Simulation summary

Formula; Symmetry; Case; Method; Remark; Result
EI fragmentation TaF3(NH2) + e⁻ → [NH2]⁺ + TaF3 + 2e⁻ (gas phase); -; -; ωB97M-V//ωB97X-D3(BJ); not checked against measurements; thermochemical threshold at 0 K 14.77 eV
an isolated pair of neutral Na and Sb atoms; -; lowest electronic state found, relative to the separate atoms; scalar-relativistic CCSD(T); not checked against measurements; "interaction energy at a separation of 0.2 Å 10076.6 eV; interaction energy at a separation of 0.25 Å 6204.8 eV; interaction energy at a separation of 0.3 Å 4110.0 eV; interaction energy at a separation of 0.35 Å 2867.8 eV; interaction energy at a separation of 0.4 Å 2044.2 eV; interaction energy at a separation of 0.45 Å 1473.6 eV"
amorphous Ga-Zn oxide (Ga:Zn = 1:5); -; "Zn atom (bonded to 4 O; 3.33 Å from the defect) at an O vacancy holding one H (charge -1; as H on metal; the missing O was bonded to 1 Ga and 3 Zn; nearest metals Zn at 1.4 Å, Zn at 1.9 Å, Zn at 2.0 Å, Ga at 2.3 Å and Zn at 3.3 Å)"; HSE06 on r2SCAN geometries; "such values missed their lab check; a learned potential made the glass; it may ionize in a larger cell; metals trap two of the electrons, and in HSE06 such forms are almost never as stable as charge +1"; ⁶⁷Zn quadrupolar coupling constant C_Q 24.3 MHz
near-interfacial V_O in an amorphous HfO2/InGaZnO4 bilayer, both layers amorphous; -; site in the amorphous HfO2 film, 5.7 Å off interface 1, CN = 3 (Hf); HISS; "one site in one model; shallow levels aren't counted; a lower structure may be missing"; charge state stable throughout the band gap of amorphous InGaZnO4 2 e
adsorbate-free Ir(111); -; "Si atom (in SiH; bonded to H, and to 3 Ir of the surface) of reacted SiH3 (split into SiH (on Ir) and 2 × H (on Ir)), adsorbate coverage of 0.98 per nm²"; r2SCAN on r2SCAN+rVV10 geometries; other products may be lower; "ground-state QTAIM charge of Si 2.01 e; final-state Bader charge of Si, including the core-hole charge 0.64 e; gain in QTAIM electron population of the adsorbate due to the core hole (exaggerates the charge transfer) 2.03"
polar orthorhombic (Pca21) ZrO2 with Al on 6.25% of the cation sites and compensating vacancies on 1.56% of the O sites; -; (001) layer strained biaxially by -2%, random alloy modelled by a single Zr30Al2O63 SQS, no domain walls, long axis as 1 and polarization direction as 3, fluorite taken as the nonpolar reference; r2SCAN+rVV10; not checked against measurements; "piezoelectric tensor element e31 -0.59 C m⁻²; piezoelectric tensor element e32 -1.84 C m⁻²; piezoelectric tensor element e15 -0.06 C m⁻²; piezoelectric tensor element e24 1.03 C m⁻²"
monoclinic ZrO2; P21/c; Al on Zr's site next to interstitial H, charge -2; r2SCAN; -; "q_Bader(O) for one atom 3.8 Å from the defect center (higher of 2 distinct values at this distance) -1.31 e; O Bader charge (one atom, 4.0 Å from the defect center) -1.36 e; Zr Bader charge (one atom, 4.2 Å from the defect center) 2.64 e"
gaseous Sn(O)H⁻; -; singlet, anion of: hydridooxotin; ωB97X-D3(BJ); -; E_ZPE 0.170 eV
bare W(110) substrate; -; ordered monolayer of the thiol C8H18S (R-SH → RS* + ½ H2, R = octyl), coverage 4.04 molecules nm⁻², 2 per surface cell; rev-vdW-DF2; "this kind of calculation missed its lab check; such changes were mostly too negative"; work function shift relative to the uncoated surface -2.04 eV
non-crystalline sp² BN; -; reaction B-N + H2 → B-H + H-N of one molecule with one B-N bond, one bond chosen as representative, 1.46 Å long, coordination 3 N at the attacked B and 3 B at the leaving N, angles to the bond at that N 119° and 129°; r2SCAN+rVV10; "barely checked against measurements; the glass is a bond-switching model; probably about 0.2 eV too low, to judge by coupled cluster on molecules; the attacked bond doesn't fully break"; "transition state energy ETS (referenced to the free gas and pristine glass) 1.92 eV; barrier height from the molecule's lowest-energy configuration adjacent to the bond 2.08 eV"
reaction MoOCl3(g) + 8/3 SiH(CH3)3(g) → Mo(s) + 7/3 SiCl(CH3)3(g) + 1/3 SiCl2(g) + CO(g) + 17/6 H2(g); -; -; ωB97M-V with measured sublimation enthalpies; this method missed its lab check; reaction enthalpy at 298 K -1.37 eV
5-layer stack of WS2 in AbA BcB CbC BcB AbA stacking; -; atomic planes listed from the bottom, A/B/C for anions and a/b/c for cations; LDA; not checked against measurements; "cell parameter a (kept at the isolated-layer value) 3.131 angstrom; potential step ΔV (upper minus lower vacuum) 0.0 mV; vertical 2D polarization (up is positive) 0.000 pC/m"